Simulation summary

Formula, Space group, Theory, Remark, Energy of mixing from MnAlGe and MnAlSi in the P4/nmm structure [meV/atom]
Mn2Al2SiGe, Imma, LDA, doubtful: it includes the strain energy of another functional's geometry, 6.256